{"compound": "adsorbed Mo(cyclo-C(CHCH3)CHCHCHCH) on the (110) facet of molybdenum", "method": "rev-vdW-DF2", "shortest Mo_ads–Mo_surf distance [angstrom]": 2.40, "closest C(ads)–Mo(surf) contact [angstrom]": 2.15, "max. C-C bond length (adsorbate) [angstrom]": 1.52, "internal Mo-C bond length of the adsorbate [angstrom]": 2.50}